Calculated properties

| Formula | Space group | expt. | Functional | Result |
|---|---|---|---|---|
| tetragonal CsTa35Nb20Bi10 | P4/m, no. 83 | - | r2SCAN meta-GGA | density ρ 11.64 g/cc; E$_{hull}$ (compound itself excluded from the hull) 31 meV per atom; E$_{coh}$ per atom 6.55 eV/atom; total density of states (TDOS) at E$_{F}$ 1.07 per eV per atom |
| CaNdAlO$_{4}$ | P4/nmm | CaNdAlO4 (K2NiF4 type, I4/mmm): density = 5.52 g/cm³ | HSE06 hybrid DFT | density ρ 5.54 g/cc; E$_{hull}$ (compound itself excluded from the hull) 12 meV per atom |
| In$_{2}$TeSe$_{2}$ | R$\bar{3}$m | - | r2SCAN+rVV10 | density ρ 6.29 g/cc; E$_{hull}$ (compound itself excluded from the hull) 49 meV per atom; E$_{coh}$ per atom 3.16 eV/atom; total density of states (TDOS) at E$_{F}$ 0.17 per eV per atom |
| NbCoGa$_{5}$ | P4/mmm | - | r2SCAN meta-GGA | density ρ 7.84 g/cc; E$_{coh}$ per atom 3.83 eV/atom; total density of states (TDOS) at E$_{F}$ 0.416 per eV per atom |